First-principles data

Formula	Space group	Theory	Result
ZrPd2Mg	P63/mmc	DFT (r2SCAN)	density 7.630 g/cm³; mean distance to the nearest neighbour 2.706 Å; lattice constant a 4.388 Å; lattice constant c 8.573 Å; mean distance from the Mg site to its 6 nearest neighbours 2.646 Å
HgTlAs3O6	R3	hybrid DFT (HSE06)	density 5.509 g/cm³; mean distance to the nearest neighbour 1.864 Å; lattice constant a 9.804 Å; lattice constant c 7.885 Å; mean distance from the Hg site to its 3 nearest neighbours 2.546 Å